{"formula": "wurtzite AlN with Lu on 16.7% of the cation sites", "case": "stress-free, one quasi-random Al40Lu8N48 cell, single domain", "xc": "r2SCAN+rVV10", "frozen-ion piezoelectric constant e33 [C/m2]": -0.47, "internal-relaxation part of the piezoelectric stress coefficient e33 [C/m2]": 2.32, "clamped-ion elastic constant C33 [GPa]": 415}
{"formula": "GaN (wurtzite), B content 6.25% of cation sites", "case": "zero stress, one Ga₄₅B₃N₄₈ special quasirandom structure (SQS), single-domain", "xc": "r2SCAN+rVV10", "frozen-ion piezoelectric constant e33 [C/m2]": -0.86, "internal-relaxation part of the piezoelectric stress coefficient e33 [C/m2]": 1.56, "clamped-ion elastic constant C33 [GPa]": 484}
{"formula": "Ce-doped polar orthorhombic Hf₀.₅Zr₀.₅O₂ (Pca2₁) with Ce on 6.25% of cation sites", "case": "one Hf₁₅Zr₁₅Ce₂O₆₄ quasi-random supercell as a single-domain (111) film, equibiaxial strain of +1%, Voigt axes set with 1 on the long axis and 3 on the polarization vector counted from the fluorite structure", "xc": "r2SCAN+rVV10", "frozen-ion piezoelectric constant e33 [C/m2]": 0.64, "internal-relaxation part of the piezoelectric stress coefficient e33 [C/m2]": -2.11, "clamped-ion elastic constant C33 [GPa]": 420}
{"formula": "Sr-doped polar orthorhombic HfO₂ (Pca2₁) with Sr on 3.12% of cation sites and charge-compensating vacancies on 1.56% of O sites", "case": "one Hf₃₁SrO₆₃ quasi-random supercell as a single-domain (001) film, equibiaxial strain of 0%, Voigt axes set with 1 on the long axis and 3 on the polarization vector counted from the fluorite structure", "xc": "r2SCAN+rVV10", "frozen-ion piezoelectric constant e33 [C/m2]": 0.58, "internal-relaxation part of the piezoelectric stress coefficient e33 [C/m2]": -1.97, "clamped-ion elastic constant C33 [GPa]": 441}
{"formula": "scandium-doped wurtzite AlN (33.3% of cation sites) with dopants filling consecutive basal planes in turn", "case": "single-domain configuration, supercell of Al₃₂Sc₁₆N₄₈, σij = 0 for all components", "xc": "r2SCAN+rVV10", "frozen-ion piezoelectric constant e33 [C/m2]": -0.57, "internal-relaxation part of the piezoelectric stress coefficient e33 [C/m2]": 2.18, "clamped-ion elastic constant C33 [GPa]": 372}
{"formula": "wurtzite GaN with In on 50% of the cation sites", "case": "stress-free, one quasi-random Ga24In24N48 cell, single domain", "xc": "r2SCAN+rVV10", "frozen-ion piezoelectric constant e33 [C/m2]": -0.84, "internal-relaxation part of the piezoelectric stress coefficient e33 [C/m2]": 1.92, "clamped-ion elastic constant C33 [GPa]": 377}
{"formula": "Al₀.₆₇Sc₀.₃₃N (wurtzite), La content 16.7% of cation sites", "case": "(0001) layer biaxially strained by 0%, one quasi-random Al₂₄Sc₁₆La₈N₄₈ structure, one polar domain", "xc": "r2SCAN+rVV10", "frozen-ion piezoelectric constant e33 [C/m2]": -0.60, "internal-relaxation part of the piezoelectric stress coefficient e33 [C/m2]": 2.69, "clamped-ion elastic constant C33 [GPa]": 325}
{"formula": "Gd-doped polar orthorhombic HfO₂ (Pca2₁) with Gd on 6.25% of cation sites and charge-compensating vacancies on 1.56% of O sites", "case": "one Hf₃₀Gd₂O₆₃ quasi-random supercell as a single-domain (001) film, equibiaxial strain of +3%, Voigt axes set with 1 on the long axis and 3 on the polarization vector counted from the fluorite structure", "xc": "r2SCAN+rVV10", "frozen-ion piezoelectric constant e33 [C/m2]": 0.50, "internal-relaxation part of the piezoelectric stress coefficient e33 [C/m2]": -3.18, "clamped-ion elastic constant C33 [GPa]": 411}